Crystal; Space group; Case; Method; Remark; Result
Pd5V3; #65; neutral vanadium vacancy (next to 8 Pd and 4 V), calculated in a cell of 32 atoms; PBEsol; -; "near-Fermi-level density of states (DOS, window half-width ≈ 0.4 eV) 1.165 states/eV per atom; total magnetic moment per cell 0.000 μ_B; largest local magnetic moment (spin contribution) 0.000 μ_B"
delafossite AgO2Sc; -; (11-20) face, film 4.8 angstroms in thickness; optB88-vdW; -; conduction band minimum below the vacuum level 2.75 eV
ordered PdIn0.75Al0.25; #146; neutral aluminum vacancy, pure-element reservoirs, 32-atom supercell; r2SCAN; doubtful; energy of formation 2.51 eV
AlIrPdZr; #216; (110) face, film 9.0 angstroms in thickness; HLE17; -; vacuum work function 4.35 eV